Sc2NiIn2Sn4 (Cmmm); DFT (r2SCAN); D(E_F) with spin-orbit interaction: 0.43 per eV per atom
RaNbO3 (Pm-3m); DFT (r2SCAN); D(E_F) with spin-orbit interaction: 0.26 per eV per atom
SrMg2AuZn (I4mm); DFT (r2SCAN); D(E_F) with spin-orbit interaction: 0.56 per eV per atom
Sr2Zn6Sn3 (P-62m); DFT (r2SCAN); D(E_F) with spin-orbit interaction: 0.20 per eV per atom
HfV6Sn4 (R-3m); DFT (r2SCAN); D(E_F) with spin-orbit interaction: 0.42 per eV per atom
BaPdSb (P6_3/mmc); r2SCAN+rVV10; D(E_F) with spin-orbit interaction: 0.71 per eV per atom
Ni8Ga2Sb (C2/m); DFT (r2SCAN); D(E_F) with spin-orbit interaction: 0.81 per eV per atom
TiPd6Sb (P4/mmm); DFT (r2SCAN); D(E_F) with spin-orbit interaction: 0.48 per eV per atom